Computed values

## SrPd2Zn in R-3m
r²SCAN results
resistivity from phonons at 300 K (in the basal plane): 5.721 μΩ cm
resistivity from phonons at 300 K (along c): 15.89 μΩ cm
electron-phonon coupling constant λ: 0.176
electrons' mean free path at 300 K: 22.77 nm